DFT results

Pm-3m KZnF3(110) on Pm-3m SrTiO3(110), fit 2 / r²SCAN+rVV10 / work of separation 2.20 J/m² / shortest distance across 1.94 Å / interface dipole 0.384 eV
Cu3Au (111) coating on LaAlO3 (10−14) / r²SCAN+rVV10 (remark: this method failed a lab check: a work of adhesion's change between two substrates) / work of separation 1.12 J/m² / work of adhesion (at most twice the metal's surface energy) 1.12 J/m² / contact angle 108 degrees
cubic AlSb (110)/tetragonal SnO2 (101) interface, coincidence cell 2 / r²SCAN+rVV10 / work of separation 1.84 J/m² / shortest distance across 1.75 Å / interface dipole -0.599 eV
Aea2 Si2CN4(100) on I-42m Cu2CdSiTe4(110) / r²SCAN+rVV10 / work of separation 0.445 J/m² / shortest distance across 1.91 Å / interface dipole 0.172 eV
tetragonal MnPt (001)/orthorhombic SiS2 (010) interface / r²SCAN+rVV10 (remark: this method failed a lab check: work of separation) / work of separation 1.11 J/m²
P42/mnm GeO2(101) on C2/c BiVO4(11-1) / r²SCAN+rVV10 / work of separation 0.519 J/m² / shortest distance across 1.87 Å / interface dipole 1.49 eV
cubic GaSb (110)/rhombohedral LaAlO3 (11-20) interface / r²SCAN+rVV10 / work of separation 0.734 J/m² / shortest distance across 1.94 Å / interface dipole 0.912 eV
orthorhombic BaBr2 (001)/tetragonal CuGaS2 (101) interface / r²SCAN+rVV10 / work of separation 0.361 J/m² / shortest distance across 2.50 Å / interface dipole -1.03 eV
CuZn (110) coating on N-terminated tungsten carbide-type TaN (10−12) / r²SCAN+rVV10 / work of separation 1.74 J/m² / work of adhesion (at most twice the metal's surface energy) 1.74 J/m² / contact angle 85.6 degrees / spacing 1.49 Å
hexagonal Mg (0001)/cubic SiGe (110) interface / r²SCAN+rVV10 (remark: this method failed a lab check: work of separation) / work of separation 1.75 J/m²
P3121 Se(10-10) on I-42d CuAlS2(101) / r²SCAN+rVV10 / work of separation 0.408 J/m² / shortest distance across 2.36 Å / interface dipole -0.399 eV
P63/mmc Ti2AlN(0001) on F-43m AlP(111)A / r²SCAN+rVV10 (remark: this method failed a lab check: work of separation) / work of separation 3.00 J/m²
cubic LaSb (100)/tetragonal NbGa3 (101) interface / r²SCAN+rVV10 / work of separation 1.76 J/m² / shortest distance across 2.56 Å / contact potential -0.595 eV
tetragonal Sn (101)/rhombohedral B6O (10-11) interface / r²SCAN+rVV10 (remark: this method failed a lab check: work of separation) / work of separation 2.33 J/m²
cubic Cu (111)/hexagonal WSe2 (0001) interface / r²SCAN+rVV10 (remark: this method failed a lab check: work of separation) / work of separation 0.801 J/m²
cubic TbZn (110)/cubic Cu (110) interface, coincidence cell 4 / r²SCAN+rVV10 / work of separation 2.90 J/m² / shortest distance across 2.38 Å / contact potential -0.892 eV